Calculated properties

compound	symmetry	method	enthalpy of formation [eV/atom]
Y3Sc3C2	C2	r²SCAN	-0.33
Ag3Rh3Co6Al4	Cm	PET-OMat-S (machine-learned potential)	-0.15